Simulation summary

H–Si(110) (one Si–H bond per top-layer atom), surface Si atom (bonded to 2 Si, and to 2 O of the adsorbate; 0.9 Å above the adsorbate-free surface's top heavy atom) beside intact adsorbed RuO4, coverage 0.80 per nm²
functional: HSE06 ΔSCF on r²SCAN+rVV10 geometries
remark: its lab check passed, but had no case like this; at best metastable, as a reacted form is lower; a bond of the surface opens
EB(Si 2p3/2) (adsorbate-free surface E_vac = 0, calibrated to one experimental line): 105.61 eV
ΔEB(Si 2p3/2) relative to the substrate line: 1.65 eV

clean 4H-SiC(11-20) surface, surface Si atom (bonded to H and 3 C; level with the adsorbate-free surface's top heavy atom) beside reacted PH3 (split into PH2 (on C) and H (on Si)), coverage 0.93 per nm²
functional: PBEsol ΔSCF on r²SCAN+rVV10 geometries
remark: its lab check passed, but had no case like this; other products may be lower
EB(Si 2p3/2) (adsorbate-free surface E_vac = 0, calibrated to one experimental line): 105.40 eV
ΔEB(Si 2p3/2) relative to the substrate line: -0.16 eV

(0001) surface of β-Si3N4 with 6.0 F/nm² and 6.0 NH/nm², surface Si atom (bonded to F and 2 N, and to O of the adsorbate; 1.1 Å below the adsorbate-free surface's top heavy atom) beside adsorbed atomic O, coverage 0.67 per nm²
functional: PBEsol ΔSCF on r²SCAN+rVV10 geometries
remark: its lab check passed, but had no case like this; a bond of the surface opens
EB(Si 2p3/2) (adsorbate-free surface E_vac = 0, calibrated to one experimental line): 107.50 eV
ΔEB(Si 2p3/2) relative to the substrate line: 0.87 eV

Si0.5Ge0.5(100)-2×1 with 1 ML of H (one on every dimer atom), surface Si atom (bonded to Si and 2 Ge, and to O of the adsorbate; level with the adsorbate-free surface's top heavy atom) beside reacted HCHO (turned into CH3O (with H from the slab, on Si)), coverage 0.82 per nm²
functional: r²SCAN ΔSCF on r²SCAN+rVV10 geometries
remark: one random arrangement of the alloy; other products may be lower
EB(Si 2p3/2) (adsorbate-free surface E_vac = 0, calibrated to one experimental line): 104.73 eV
ΔEB(Si 2p3/2) relative to the substrate line: 0.78 eV
initial-state contribution to the Si 2p3/2 core-level shift relative to the substrate peak: 0.43 eV
relaxation contribution to the Si 2p3/2 chemical shift with respect to the substrate peak: 0.35 eV